Computed values

When lithium zinc orthogermanate (I-4m2, tetragonal) is calculated with r2SCAN meta-GGA, the heat of formation is -1.91 eV atom⁻¹.
We ran r2SCAN, from the optical spectrum on ordered Hf0.5Ti0.5N (I41/amd, tetragonal) and found that its ħω_p (Drude) is 7.35 eV.
When YTeCl (Pmmn, orthorhombic) is calculated with r2SCAN+D4, the atomic volume is 33.4 Å3/atom.
When lithium chlorite (P42/ncm, tetragonal) is calculated with HSE06 hybrid DFT, the computed Eg (direct) is 4.39 eV.